Simulation summary

Crystal & Space group & Case & expt. & Method & Remark & Result \\
\hline
MoSnSeTe₃ & P3m1 & - & - & rev-vdW-DF2 & - & density of states within about 0.2 eV of the Fermi level 0.363 states/eV per atom \\
WMoRu6 & P-6m2 & +2% uniaxial strain along [0001] & - & DFT (PBE) & - & density of states within about 0.2 eV of the Fermi level 1.074 states/eV per atom; energy relative to the unstrained cell 8.601 meV/atom; uniaxial stress, positive in tension 9.630 GPa \\
Ce2GaSb4As & I4mm & -2.4% biaxial strain in the (001) plane & - & DFT (PBEsol) & - & density of states within about 0.2 eV of the Fermi level 0.925 states/eV per atom; energy relative to the unstrained cell 12.31 meV/atom; mean in-plane stress, positive in tension -3.409 GPa \\
Mo₂HfSe₅Te & - & 2D sheet & - & r2SCAN meta-GGA & - & density of states within about 0.2 eV of the Fermi level 0.202 states/eV per atom \\
Mn₃Si & I4/mmm & lattice parameters set to Mn₃Ga values & unstrained Mn3Si (DO3, Fm-3m): ordered moment = 0.19 μB (for Mn, A,C site) & DFT-LDA & - & density of states within about 0.2 eV of the Fermi level 0.740 states/eV per atom; mean Fermi velocity 2.416 10⁵ m/s; spin polarisation near the Fermi level -39.26 %; largest spin moment on one atom 2.349 μB \\
WMoCuAl5 & P4/mmm & +1.6% biaxial strain in the (001) plane & - & DFT (PBEsol) & doubtful & density of states within about 0.2 eV of the Fermi level 0.138 states/eV per atom \\
CrTi₂Si₆ & C222 & - & - & DFT (PBEsol) & - & density of states within about 0.2 eV of the Fermi level 0.357 states/eV per atom \\
Ni₃PdGe₂Si₂ & Pm & uniaxial ε_[100] = -3%, ε_⊥ = 0 & - & DFT (PBE) & - & density of states within about 0.2 eV of the Fermi level 0.304 states/eV per atom; energy relative to the unstrained cell 10.20 meV/atom; uniaxial stress, positive in tension -7.926 GPa \\
CoMoTi₂ & P4/mmm & - & - & WC & - & density of states within about 0.2 eV of the Fermi level 0.978 states/eV per atom; mean Fermi velocity 2.784 10⁵ m/s; spin polarisation near the Fermi level -4.60 %; largest spin moment on one atom 0.298 μB \\
Al₂NiRu & P4/mmm & - & - & RPBE & - & density of states within about 0.2 eV of the Fermi level 0.360 states/eV per atom; mean Fermi velocity 5.186 10⁵ m/s \\
AuCuSn8 & C222 & -0.8% uniaxial strain along [010] & - & vdW-DF-cx & doubtful & density of states within about 0.2 eV of the Fermi level 0.465 states/eV per atom \\
Au2AgInSn & P-6m2 & - & - & DFT (PBE) & - & density of states within about 0.2 eV of the Fermi level 0.364 states/eV per atom \\
L12 AgPt₃ & - & - & - & DFT (PBEsol) & - & density of states within about 0.2 eV of the Fermi level 0.874 states/eV per atom; shear modulus (Hill average) 75.07 GPa; Young's modulus (Hill average) 204.1 GPa; elastic constant C11 308.0 GPa; elastic constant C12 208.8 GPa; elastic constant C44 99.15 GPa \\
anti-CdI2-type Ti2O & P-3m1 & -4.5% biaxial strain in the (0001) plane & - & DFT (PBEsol) & - & density of states within about 0.2 eV of the Fermi level 0.406 states/eV per atom; mean Fermi velocity 3.559 10⁵ m/s \\
CuSrBaO₃ & Imm2 & - & - & PBE+rVV10L & - & density of states within about 0.2 eV of the Fermi level 0.116 states/eV per atom \\
Ni₂LaDyC₄ & Amm2 & (001) in-plane biaxial strain of +2.4%, no out-of-plane cell relaxation & - & DFT (PBEsol) & - & density of states within about 0.2 eV of the Fermi level 0.996 states/eV per atom; spin polarisation near the Fermi level -70.06 %; largest spin moment on one atom 4.682 μB; energy relative to the unstrained cell 14.88 meV/atom; mean in-plane stress, positive in tension 7.423 GPa \\